When CdSnWO6 (P42nm) is calculated with GAM, the mean electronic relative permittivity is 5.129, the long-wavelength refractive index (mean over directions) is 2.265 and the birefringence (extraordinary less ordinary index) is 0.037. We ran r2SCAN on V_Pb[0] (site 2 of 2) in Pb₆S₂SeTe₃ (C2/m, #12) (vs. pure elements, 36 atoms/cell) (remark: doubtful) and found that its formation energy is 2.2 eV.